- electron-induced loss of a singly charged hydrogen cation from gas-phase SnH2Br leaving neutral SnHBr and 2 free electrons: CCSD(T)//ωB97X-D3(BJ) (remark: not checked against measurements) thermochemical threshold energy at 0 K 15.16 eV
- dissociation of adsorbed C2H5 into adsorbed CH3CH and H on Cu(111): optB88-vdW//rev-vdW-DF2 (remark: the same calculation in rev-vdW-DF2 missed its lab check) activation barrier from the adsorbed reactant 1.21 eV
- the reaction AlH2(Me-amd)* → AlH2* + Me-amd* on Al/Ir-terminated IrAl(110), Me-amd: N,N'-dimethylacetamidinate: RPBE//rev-vdW-DF2 (remark: this method puts whole depositions too far uphill; a bond is so stretched that an adsorbate may be little more than its pieces) reaction energy (each species adsorbed separately) 1.49 eV
- a-InGaZnO (In:Ga:Zn = 3:1:1), O atom (bonded to 1 In and 2 Ga; 3.60 Å from the defect) at an O vacancy (charge +2; the missing O was bonded to 3 In and 1 Ga; nearest metals Ga at 2.1 Å, In at 2.5 Å, In at 2.5 Å, In at 2.7 Å and In at 3.3 Å): LAK on r²SCAN geometries (remark: such values missed their lab check; a learned potential made the glass) quadrupole coupling C_Q of ¹⁷O 4.54 MHz
- surface reaction MoF5* + H* → MoF4* + HF* on the Si-terminated Mo3Si(110) surface: harmonic transition-state theory on rev-vdW-DF2 (remark: this method missed its lab check on barriers; a lower path, on which other bonds change too, may exist) log10 of the forward rate constant in s⁻¹ (200 °C, per site at unit coverages) 1.6, log10 of the forward rate constant in s⁻¹ (300 °C, per site at unit coverages) 3.8, log10 of the forward rate constant in s⁻¹ (400 °C, per site at unit coverages) 5.3
- surface V_Al on Ru2Al3(112) (Os2Al3 prototype, Al/Ru termination), most stable termination, unreconstructed: r²SCAN (remark: not checked against measurements; this ideal face wouldn't be stable in equilibrium; uses lower magnetic states in which it wasn't relaxed) Vineyard attempt frequency (across [-110]) 260 THz, magnitude of the saddle's imaginary frequency (across [-110]) 3.1 THz
- the gas-phase dissociative ionization e⁻ + RhF4 → RhF3 + F⁺ + 2 e⁻: ωB97M-V//ωB97X-D3(BJ) (remark: not checked against measurements) thermochemical threshold energy at 0 K 19.97 eV
- amorphous gallium zinc oxide with an atomic Ga:Zn ratio of 1:1, Ga atom (neighbours O at 1.82, 1.85, 1.86 and 1.93 Å; nearest metal Ga at 2.83 Å; 4.56 Å from the defect) at an O vacancy (charge +1; the missing O was bonded to 2 Ga and 1 Zn; nearest metals Ga at 1.8 Å, Zn at 2.1 Å, Ga at 2.6 Å, Zn at 3.2 Å and Ga at 3.5 Å): LAK on r²SCAN geometries (remark: a learned potential made the glass; this form is never the stable one in HSE06) net s spin on the atom (in its PAW sphere) 0.005 electrons, net p spin on the atom (in its PAW sphere) 0.005 electrons, net d spin on the atom (in its PAW sphere) 0.001 electrons
- neutral loss of NH2 on electron ionization of gaseous V(NH2)3 (products: V(NH2)2⁺ + NH2 + 2 e⁻): r²SCAN-D4//ωB97X-D3(BJ) (remark: not checked against measurements) thermochemical threshold energy at 0 K 10.14 eV
- amorphous indium gallium zinc oxide (In:Ga:Zn = 5:1:6 in atomic ratio) with interstitial hydrogen, in charge state +1, bonded as H–O(In)3 with O–In distances 2.19, 2.19, 2.25 Å, next O 2.35 Å from H: r²SCAN (remark: a learned potential made the glass; this method's wavenumbers just missed their lab check) harmonic O-H stretch wavenumber 3704 cm-1, O-H bond length 0.969 Å, Bader charge of H 0.59 e
- amorphous MoO3 with 4.1 OH per nm² (a model of molybdenum's native oxide), reaction O-H* + MoO2Cl2 → O-MoO2Cl* + HCl at a full inhibitor layer of aniline (bound by aniline + OH* → C6H6N* + H2O; 2.7 per nm²), less one molecule per cell,, 1.46 nm² cell, gas at 10 Pa: transition-state theory on optB88-vdW//r²SCAN+rVV10 (remark: not checked against measurements; a structure isn't fully relaxed; one patch of a glass that a learned potential made; with estimated vibrations) Arrhenius activation energy of desorption of the gaseous product (400 °C) 0.40 eV, log10 of the rate constant of desorption of the gaseous product in s⁻¹ (400 °C) 13.0
- adsorbate-free Si(100) with tilted dimers in a p(2×2) arrangement, band of the rock of CH3 bonded to Si (mixed with the antisymmetric Si-C stretch of CH3 bonded to Si; the 3rd highest in wavenumber of 3 such; 3 modes per cell) at the reacting site after the step SiMe3Cl → SiMe3* + Cl*, lateral cell size 1.2 nm²: GGA-PBEsol (remark: the product may have lower forms) harmonic wavenumber (intensity-weighted mean) 675 cm-1